First-principles data

formula; case; functional; remark; quadrupole coupling constant of ⁶⁷Zn [MHz]; net spin within the atom's Voronoi cell [electrons]
ZnO; silver-for-zinc substitution neighboring a nitrogen-for-oxygen substitution, charge 0, spin 1, about C1 symmetry, nucleus: Zn with 3 O at 1.95 to 1.98 Å and 1 N at 1.97 Å, 1.97 Å from the atom with the most spin; PBEsol on HSE06 geometries; the ground state is unsure; 6.41; 0.034